compound; space group; case; theory; remark; result
aqueous conversion of [TiO(H3SiO4)2(OH)2]²⁻ (distorted square pyramidal, singlet, ligand bound by 2 O, protonated at O ×6) to [TiO(H2SiO4)(H3SiO4)(OH)]²⁻ (tetrahedral, singlet, ligand bound by 2 O, protonated at O ×5); -; "balanced by liquid water; ligand, in any protonation state: silicate"; r2SCAN-D4/SMD//B3LYP-D4 with no outer waters; not checked against measurements; standard Gibbs energy change at 25 °C -3.1 kJ/mol
atomic Al adsorbed on Al-terminated θ-CuAl2(001) precovered with 8.2 F per nm²; -; slab area 1.83 × 10⁻¹⁴ cm² per cell; rev-vdW-DF2; "this method missed its lab check on clean surfaces; the surface itself rearranges; may include a further rebuilding of the surface; the clean surface's cell may differ in width"; adsorption energy difference from the bare surface (positive if weaker) 0.41 eV
alpha-Al2O3; -; carbon dopant on an oxygen site paired with an yttrium dopant on an aluminum site, charge +3, spin 1/2, about C1 symmetry, nucleus: Al with 5 O at 1.83 to 1.99 Å and 1 C at 2.19 Å, 2.19 Å from the atom with the most spin; HSE06; the isotropic part lacks core polarization; "isotropic hyperfine parameter a for ²⁷Al 6.02 MHz; axial part b of the aluminum-27 hyperfine interaction (A∥ = A_iso + 2b) 4.93 MHz"
TiSi2; Fddd; Sb migration by the vacancy mechanism, on Si's site, paired with a vacancy of Si, axes a < b < c, rich limits set by the pure elements or spontaneous vacancies, ignoring other compounds; PBEsol on r2SCAN geometries; "the same calculation in r2SCAN missed its lab check; diffusion in real samples may be far faster"; "diffusion activation energy at the equilibrium vacancy concentration under Ti-rich conditions 2.44 eV; diffusion activation energy at the equilibrium vacancy concentration under Si-rich conditions 3.45 eV"
the aqueous reaction H3PO4 + Y(OH)2(OYF2(H2O))(H2O) → YF2(OP(O)(OH)2)(H2O) + Y(OH)3(H2O); -; undissociated molecules at 1 mol/L in pure water, no explicit solvent; LC-ωPBE-D3(BJ)/SMD//B3LYP-D4; checked against only a few measurements; free-energy change ΔG from reactants to products at 25 °C -24.7 kJ/mol
MoSi2; I4/mmm; P_i migration, kick-out path with P replacing lattice Si, fastest axis [001]; PBEsol + harmonic transition-state theory on rescaled r2SCAN geometries and vibrations; "not checked against measurements; most of the impurity would be trapped at vacancies, so a measured diffusivity would be lower"; "log10 of the diffusion coefficient in m²/s at 100 °C -24.8; log10 of the diffusion coefficient in m²/s at 400 °C -16.4; log10 of the diffusion coefficient in m²/s at 800 °C -12.5; activation energy for diffusion from the Arrhenius slope at 400 °C 1.40 eV; common logarithm of the diffusion frequency factor D₀ in m²/s at 400 °C -5.9"
decomposition of Zr(CH2)(CH3)* to Zr(CH3)* + CH2* on D0₂₃-structured (I4/mmm) ZrAl3(110) with Al termination; -; -; optB88-vdW//rev-vdW-DF2; "the same calculation in rev-vdW-DF2 missed its lab check; the saddle has no imaginary mode on a rigid slab"; forward activation barrier from the adsorbed reactant 0.86 eV
interstitial O atom in the vicinity of the a-HfO2/a-InGaZnO4 interface; -; 0.8 Å into the amorphous InGaZnO4 from interface 2, bonded to 1 Hf + 1 In + 1 O at charge +1, bonded to 1 Ga + 2 Hf at charge -2, Fermi level at the VBM of amorphous InGaZnO4, against O2 molecules; HISS; "one site in one model; includes a wider rearrangement of the stack; the defect moves or rebonds away from this site; its depth differs with its charge; not checked against measurements"; formation energy of the defect with charge q = -1 4.28 eV
alpha-GaN; -; phosphorus dopant on a nitrogen site paired with interstitial fluorine, M_tot = 0 μ_B at q = +1, M_tot = 1 μ_B at q = 0; HSE06; "one charge is never the lowest (negative U); such energies were too low in their lab check"; "vertical optical transition energy for electron ionization at q = 0 3.05 eV; photon energy of vertical emission on hole capture at charge 0, if radiative 0.17 eV"
the reaction (CH3)2NNH2* → N(CH3)2* + NH2* on Ru(0001) precovered with 3.1 Me-amd per nm²; -; 1.59 nm² cell, Me-amd: N,N'-dimethylacetamidinate; optB88-vdW//rev-vdW-DF2; "the same calculation in rev-vdW-DF2 missed its lab check on clean surfaces' barriers; the barrier may be too high, as the path starts above the reactants' lowest state"; "forward activation barrier from the adsorbed reactant 0.95 eV; ETS − E(gas-phase reactant) 0.51 eV"
HfSiO4; I41/amd; boron dopant on a silicon site paired with a boron dopant on a silicon site, spin-1/2 center with charge -1 and roughly C1 symmetry; HSE06; this charge is never the stable one; "spin population summed over all B atoms -0.01 electrons; spin population summed over all Hf atoms -0.02 electrons; spin population summed over all O atoms 1.03 electrons; spin population summed over all Si atoms 0.00 electrons"
ZnInGaO4; R3m; gadolinium dopant on a zinc site, ordered model, q = +1; HSE06; its small supercell probably lowers the symmetry; "on-site spring constant k_min of gadolinium in the most compliant direction 19.5 eV/Å²; on-site IFC of Gd (intermediate axis) 19.5 eV/Å²; largest eigenvalue of the on-site force-constant matrix of Gd 22.3 eV/Å²"